Computed values

Q: What does DFT-r2SCAN give for Cr substituting for Rh at the Σ3 (111)[1-10] symmetric tilt grain boundary in CsCl-type RhAl (substituting on the most open Rh site, one solute atom per 0.61 nm²) (remark: not checked against measurements)?
A: The ΔE<sub>seg</sub> from a substitutional site in bulk RhAl (negative = attractive) is -0.46 eV.